When gaseous SbH2Br (name: bromodihydridoantimony) is calculated with CCSD(T)//ωB97X-D3(BJ) (remark: not checked against measurements), the vertical ionization energy is 9.68 eV, the adiabatic ionization energy (the cation is rearranged) is 9.14 eV, the vertical electron affinity is 0.22 eV, the adiabatic electron affinity is 1.09 eV and the anion vertical detachment energy is 1.94 eV.
When gaseous AlMe(OMe)2 (name: dimethoxo(methyl)aluminium) is calculated with PBE0-D3(BJ)//ωB97X-D3(BJ) (remark: not checked against measurements), the vertical ionization energy is 9.66 eV and the adiabatic ionization energy is 9.32 eV.
When gaseous SiH2(SMe2) (name: (dimethyl sulfide)dihydridosilicon) is calculated with PBE0-D3(BJ)//ωB97X-D3(BJ) (remark: not checked against measurements), the vertical ionization energy is 7.48 eV, the adiabatic ionization energy is 6.85 eV, the adiabatic electron affinity (the anion is in loosely held pieces) is 0.24 eV and the anion vertical detachment energy (the anion is in loosely held pieces) is 1.53 eV.
When gaseous nPrCHO (name: butanal) is calculated with B2GP-PLYP-D3(BJ)//ωB97X-D3(BJ), the vertical ionization energy is 10.02 eV and the adiabatic ionization energy is 9.81 eV.